compound & case & functional & d_min(C–Co), adsorbate C to surface Co [Å] & d_min(C–Al), adsorbate C to surface Al [Å] & d_min(N–Al), adsorbate N to surface Al [Å] & d_min(N–Co), adsorbate N to surface Co [Å] & C–N bond length in the adsorbate [Å] \\
\hline
CN on Al/Co-terminated CoAl(110) with 3.3 preadsorbed I atoms/nm² & lateral cell area: 0.91 nm² & rev-vdW-DF2 & 1.80 & 2.20 & 2.21 & 2.23 & 1.23 \\